Ta5Os8Ir27 (space group P-6m2, no. 187) by r2SCAN -> D_calc 21.80 g cm⁻³, signed distance to the hull of all other phases (positive above) 79 meV atom⁻¹, cohesive energy 7.73 eV/atom, electronic density of states at the Fermi level N(E_F) 0.57 per eV per atom
BiSbO3 (space group P21212, no. 18) by r2SCAN -> D_calc 7.15 g cm⁻³, cohesive energy 4.02 eV/atom